Simulation summary

C13H10F3NO2 [P-1] by r2SCAN+rVV10 → N 2p electron count per atom (filled states) 3.6, nitrogen 2p band centre (filled states only, valence band top at zero) -5.73 eV, F 2p electron count per atom (filled states) 5.0, fluorine 2p band centre (filled states only, valence band top at zero) -7.11 eV
Cs₂KTl₃Cl₆ [C2/m] by r2SCAN+rVV10 → Tl 6p electron count per atom (filled states) 0.8, Cl 3p electron count per atom (filled states) 5.6, chlorine 3p band centre (filled states only, valence band top at zero) -1.50 eV
CoSnSb [F4̄3m] by r2SCAN → Sb 5s electron count per atom (filled states) 1.6, normalized first moment of the occupied Sb 5s projected density of states about EF -10.17 eV, Sb 5p electron count per atom (filled states) 3.3, normalized first moment of the occupied Sb 5p projected density of states about EF -4.40 eV
Ba₂Mg₄GeSi₃ [P4̄m2] by r2SCAN → Ba 5p electron count per atom (filled states) 6.0, normalized first moment of the occupied Ba 5p projected density of states about EF -13.43 eV, Ge 4s electron count per atom (filled states) 1.8, normalized first moment of the occupied Ge 4s projected density of states about EF -8.10 eV, Ge 4p electron count per atom (filled states) 3.6, normalized first moment of the occupied Ge 4p projected density of states about EF -2.13 eV